Calculated properties

| crystal | space group | case | theory | result |
|---|---|---|---|---|
| CaInSeS | #160 | - | TM | near-Fermi-level density of states (DOS, window half-width ≈ 0.2 eV) 0.700 states/eV per atom; mean carrier speed at the Fermi energy 2.375 10⁵ m/s |
| WTiSiGe | #25 | - | DFT-PBEsol | near-Fermi-level density of states (DOS, window half-width ≈ 0.2 eV) 0.397 states/eV per atom; shear modulus (VRH average) 70.17 GPa; polycrystalline Young's modulus (Hill) 186.2 GPa; Poisson's ratio from the Hill-averaged bulk and shear moduli 0.327; longitudinal wave velocity of the polycrystalline aggregate 5.436 km/s; transverse elastic wave velocity in the polycrystal 2.757 km/s |
| Hf-Ta-Rh compound HfTa₃Rh₄ | #8 | +1.6% biaxial strain in the (001) plane | DFT-PBEsol | near-Fermi-level density of states (DOS, window half-width ≈ 0.2 eV) 0.822 states/eV per atom; E(ε) − E(0) 9.601 meV atom⁻¹; mean in-plane normal stress in the tension-positive convention 5.817 GPa |
| Ir-Pd-Ga compound Ir₂PdGa₃ | #123 | +3% shear strain between [100] and [001] | v2-sregTM | near-Fermi-level density of states (DOS, window half-width ≈ 0.2 eV) 0.236 states/eV per atom |
| ReNb₂S₂Se₄ | #156 | - | DFT-r2SCAN | near-Fermi-level density of states (DOS, window half-width ≈ 0.2 eV) 0.650 states/eV per atom; spin polarization near EF 28.32 %; largest on-site spin moment 0.838 Bohr magnetons |
| W-Ru compound WRu₂ | #2 | - | TM | near-Fermi-level density of states (DOS, window half-width ≈ 0.2 eV) 0.747 states/eV per atom |
| Mn2PtGe | P4/mmm | -1.2% uniaxial strain along [100] | DFT-PBEsol | near-Fermi-level density of states (DOS, window half-width ≈ 0.2 eV) 0.730 states/eV per atom; mean carrier speed at the Fermi energy 2.721 10⁵ m/s; spin polarization near EF -6.47 %; largest on-site spin moment 2.532 Bohr magnetons; E(ε) − E(0) 0.794 meV atom⁻¹; σ_uniaxial (tensile > 0) -1.705 GPa |
| Mg-Zr compound Mg₃Zr₂ | #166 | +3% biaxial strain in the (0001) plane, other dimensions held | DFT-HSE06 | near-Fermi-level density of states (DOS, window half-width ≈ 0.2 eV) 0.369 states/eV per atom; E(ε) − E(0) 19.05 meV atom⁻¹; mean in-plane normal stress in the tension-positive convention 4.075 GPa |